Computed values

Zr3Ga2 (space group P4/mbm), (100) face, 10.9 Å film
functional: PBEsol
mean distance to the nearest neighbour: 2.702 Å
distance between the film's outermost nuclei: 9.468 Å
shortest distance between two atoms: 2.557 Å

CuAgInSn (space group P3m1), (11-20) face, 6.4 Å film
functional: PBEsol
mean distance to the nearest neighbour: 2.634 Å
distance between the film's outermost nuclei: 4.663 Å
shortest distance between two atoms: 2.601 Å

CuBiOTe (space group P4/nmm), (100) face, 6.0 Å film
functional: PBEsol
mean distance to the nearest neighbour: 2.358 Å
distance between the film's outermost nuclei: 4.455 Å
shortest distance between two atoms: 2.155 Å

Ca2SnO4 (space group Pbam), (010) face, 9.7 Å film
functional: PBEsol
mean distance to the nearest neighbour: 2.126 Å
distance between the film's outermost nuclei: 8.434 Å
shortest distance between two atoms: 2.025 Å

CoSe (space group P4/nmm), 2D form, 4 layers
functional: PBE+D3(BJ)
mean distance to the nearest neighbour: 2.304 Å
height between the outermost atoms: 18.85 Å
mean spacing of the layers: 5.314 Å

ordered WS1.5Se0.5 (space group Pm), 2D form, 1 layer
functional: PBE+D3(BJ)
mean distance to the nearest neighbour: 2.429 Å
height between the outermost atoms: 3.312 Å
lattice constant a: 3.190 Å
lattice constant b: 5.520 Å

Cs3K2Cl5 (space group P4/mmm), (110) surface, 5.7 Å film
functional: PBE
mean distance to the nearest neighbour: 3.316 Å
distance between the film's outermost nuclei: 3.025 Å
shortest distance between two atoms: 3.153 Å

NiCu2 (space group Fm-3m), (110) face, 11.3 Å film
functional: r2SCAN
mean distance to the nearest neighbour: 2.330 Å
distance between the film's outermost nuclei: 9.777 Å
shortest distance between two atoms: 2.314 Å

Si2C (space group Imm2), (100) face, 6.5 Å film
functional: PBE
mean distance to the nearest neighbour: 1.922 Å
distance between the film's outermost nuclei: 5.902 Å
shortest distance between two atoms: 1.810 Å

VTaC2 (space group P4/mmm), (110) face, 10.8 Å film
functional: PBEsol
mean distance to the nearest neighbour: 2.086 Å
distance between the film's outermost nuclei: 8.719 Å
shortest distance between two atoms: 1.965 Å

ZrO2 (space group P4_2/nmc), (100) face, 9.1 Å film
functional: PBE
mean distance to the nearest neighbour: 2.067 Å
distance between the film's outermost nuclei: 7.393 Å
shortest distance between two atoms: 2.017 Å

coloradoite (HgTe), (110) face, 9.2 Å film
functional: PBEsol
mean distance to the nearest neighbour: 2.764 Å
distance between the film's outermost nuclei: 7.410 Å
shortest distance between two atoms: 2.756 Å